Simulation summary

Crystal	Symmetry	Case	Method	Remark	Result
LaIn3	Pm-3m	(111) surface, 8.1 Å film	DFT-PBEsol	-	electronic DOS in a window of about ±0.2 eV centered on the Fermi energy 0.899 states/eV per atom
Mg4ZnCdO6	Pm	neutral Mg vacancy (site 2 of 4), 24-atom cell	DFT-PBEsol	-	net spin magnetic moment per cell 2 μ_B; largest local spin magnetic moment μ_spin 0.306 μ_B
ε-gallium(II) selenide	-	Cd-for-Ga substitution (CdGa) (site 1 of 2), 1 in every 16 substituted	DFT (LDA)	doubtful	net spin magnetic moment per cell 0.000 μ_B; largest local spin magnetic moment μ_spin 0.000 μ_B
CdI2-type platinum(IV) oxide	-	2D form, 4 monolayers	rev-vdW-DF2	-	theoretical min. direct gap 1.899 eV
monoclinic Ti4NbRuC3N3	Pm	-	DFT-PBEsol	-	average volume per atom 9.9 Å^3/atom
titanium nitride iodide (TiNI)	-	O-for-N substitution (ON) in a sheet, 1 in every 8 substituted	DFT (LDA)	doubtful	workfunction 4.96 eV
ordered In0.5Ga0.5S	-	2D form	DFT-HSE06	doubtful	electron affinity 4.07 eV
rhombohedral BiSbTe3	R3m	-	DFT (LDA)	-	theoretical gap between the highest occupied and lowest unoccupied levels 0.019 eV